First-principles data

With PBEsol, we obtain for MgZnCdSe3 [P1] a hole mass (harmonic mean over directions) of 0.291 m_e, a shear modulus (Hill average) of 18.52 GPa, a Young's modulus (Hill average) of 49.86 GPa, a Poisson's ratio (Hill average) of 0.346 and a longitudinal speed of sound in a polycrystal of 4.058 km/s.